Crystal	Space group	Case	Method	Remark	Result
pristine Si(100) in the p(2×2) asymmetric-dimer structure	-	one impact of a neutral 25 eV F atom, incident along the normal, on a line that passes 1.79 Å from Si at the top and 0.84 Å from Si 1.4 Å below the top, slab at 0 K, depths below the host's highest atom, negative above it	r2SCAN molecular dynamics	one trajectory, not a mean	E_kin of the slab at 0.6 fs 0.00 eV; E_kin of the slab at 4.4 fs 0.00 eV; E_kin of the slab at 8.2 fs 0.02 eV; E_kin of the slab at 12 fs 0.06 eV; E_kin of the slab at 15.7 fs 0.08 eV; E_kin of the slab at 19.5 fs 0.17 eV
Hf₂Si₂O₅N₂ (amorphous)	-	reaction Hf-N + H2 → Hf-H + H-N of one molecule with one Hf-N bond, at one 2.22 Å bond picked as typical, with the attacked Hf bonded to 3 O and 4 N, and the leaving N to 4 Hf at angles of 94°, 112° and 113° to the bond	transition-state theory on r2SCAN+rVV10	not checked against measurements; a learned potential made the glass; other bonds change too; the search is unsure in glasses with a metal; the attacked bond doesn't fully break; includes a lasting rearrangement of the glass; no tunnelling or back reaction	decadic logarithm of the rate in s⁻¹, normalised per bond, with the dissolved molecules in equilibrium with 1 bar of gas at 400 °C -6.9; decadic logarithm of the rate in s⁻¹, normalised per bond, with the dissolved molecules in equilibrium with 1 bar of gas at 900 °C -1.2
Ta₂N (tantalum nitride)	No. 164	randomly distributed substitutional Ru on Ta sites, 3.0 per 100 lattice sites, or 5% of the Ta sites	r2SCAN on PBEsol geometries	-	approximate Ta share of the projected DOS at the Fermi level 86 %; approximate N share of the projected DOS at the Fermi level 6 %; approximate Ru share of the projected DOS at the Fermi level 8 %
amorphous In-Ga oxide (In:Ga = 2:1)	-	In atom (bonded to 6 O at 2.15 to 2.41 Å), defect-free, quenched sample 8	r2SCAN	such values missed their lab check, which had only other elements; a learned potential made the glass	C_Q(¹¹⁵In) -146 MHz; quadrupolar asymmetry parameter ηQ 0.65
thermal ALD of Ru on Ru(0001) from Ru(hfac)2(CO)2, then HI, then H2	-	doses: 10 Pa for 2 s then 100 Pa for 10 s then 100 Pa for 10 s, with 5 s purges, hfac: hexafluoroacetylacetonate	a mean-field microkinetic model on r2SCAN+rVV10//rev-vdW-DF2 (worse than guessing on published processes)	this model missed its lab check; the model has no sink for the precursor's carbon, so any that stays limits growth; no growth of Ru, with solid C favoured; that may be false, as this functional puts deposition too far uphill	net number of Ru atoms deposited per unit area per cycle at 100 °C 0.0069 atoms/nm²
polar o-HfO₂ with 6.25% of the cations replaced by Sn	-	(001) film at +2% biaxial strain, one quasi-random Hf30Sn2O64 cell, lowest unconstrained path found for polarization reversal in 32 formula units	r2SCAN+rVV10	-	transition-state cell volume normalised by the number of cation sites 34.32 Å³; calculated band-gap energy (at the transition state) 4.63 eV
N(CH₃)₃ loss from surface-bound Al(N(CH₃)₃), with both fragments remaining adsorbed, on Al/Ru-terminated RuAl(110)	-	-	optB88-vdW//rev-vdW-DF2	the same calculation in rev-vdW-DF2 missed its lab check	activation energy from the adsorbed reactant 0.73 eV
gaseous ZnEt(OtBu)	-	name: (tert-butoxo)(ethyl)zinc	binary-encounter-Bethe (BEB) theory on G0W0 levels//ωB97X-D3(BJ)	not checked against measurements	k_ion (Maxwellian electrons, kBT = 2 eV) 4.6e-16 m³/s; k_ion (Maxwellian electrons, kBT = 3 eV) 3.9e-15 m³/s; k_ion (Maxwellian electrons, kBT = 5 eV) 2.7e-14 m³/s; k_ion (Maxwellian electrons, kBT = 10 eV) 1.4e-13 m³/s